| crystal | symmetry | case | method | remark | result |
|---|---|---|---|---|---|
| PO2⁺ formation from gas-phase PO2H (e⁻ + PO2H → PO2⁺ + H + 2e⁻) | - | - | PBE0-D3(BJ)//ωB97X-D3(BJ) | not checked against measurements | thermochemical threshold energy at 0 K 14.23 eV |
| NH2/NH-terminated amorphous Si3N4 (4.3 NH2/nm², 4.3 NH/nm²) | - | (ethylcyclopentadienyl)(pyrrolyl)ruthenium adsorbed, supercell area of 1.16 nm² | HSE06-D3(BJ)//r²SCAN+rVV10 | not checked against measurements; one patch of a glass that a learned potential made; the slab has a lower form | molecular adsorption energy (negative if bound) -1.05 eV |
| cubic Nb3Te | No. 223 | relaxed using the r2SCAN functional | r²SCAN + SOC + Boltzmann transport with a constant mean free path | the same calculation in r2SCAN missed its lab check | apparent carrier density from the size of the mean Hall coefficient at 295 K 2.18 ×10²² cm⁻³; Hall mobility at 295 K per nm of mean free path 2.21 cm²/(V s) |
| am-SiO2 with a surface OH concentration of 4.1 per nm² | - | C atom (in a molecule with no bond to the surface; bonded to 3 H and Ga; C-Ga 1.96 Å) of intact adsorbed GaMe3, adsorption density 0.69 nm⁻² | HSE06 ΔSCF on r²SCAN+rVV10 geometries | not checked against measurements; one small patch, and a learned potential made the glass; the surface is metastable, as it has a lower form | core-level C 1s binding-energy shift (relative to C bonded to 3 H and Ga in gaseous GaMe3) -0.81 eV |